Calculated properties

Within r2SCAN, a neutral V_C center in GeSiC in P-3m1 (24-atom cell, from the pure elements) is found to have a formation energy of 1.24 eV.
Within PBEsol, a neutral Ge vacancy (site 6 of 7) in Ge7Si5 in Pm (24-atom cell, Si-rich) is found to have a formation energy of 3.28 eV.
Within PBEsol, a neutral S-on-Se antisite (next to 2 Nb and 1 Pd) in PdNb2S2Se4 in C2/m (27-atom cell, from the pure elements) (remark: doubtful: it includes the strain energy of another functional's geometry) is found to have a formation energy of -0.29 eV.
Within PET-OMAD-S (machine-learned potential), a neutral Se_S center (site 2 of 3) in Ge7S3SeTe3 in P1 (70-atom cell, from the pure elements) (remark: doubtful) is found to have a formation energy of -0.03 eV.
Within HSE06, a neutral V_Sn center in CaYPt4Sn2 in P-6m2 (32-atom cell, from the pure elements) (remark: doubtful: it includes the strain energy of another functional's geometry) is found to have a formation energy of 2.94 eV.
Within r2SCAN-L, a neutral V_Hf center in HfZr2MoC4 in R3m (32-atom cell, from the pure elements) (remark: doubtful: it includes the strain energy of another functional's geometry) is found to have a formation energy of 7.54 eV.
Within r2SCAN, a neutral Ga vacancy (site 2 of 2) in GaAlBP3 in Cm (36-atom cell, from the pure elements) is found to have a formation energy of 4.37 eV.
A neutral V_Ta center (6-fold site) in Zr2Ta4C5Si in Pm (24-atom cell, from the pure elements) was studied in r2SCAN+SOC (remark: doubtful: it includes the strain energy of another functional's geometry), where its formation energy equals 4.81 eV.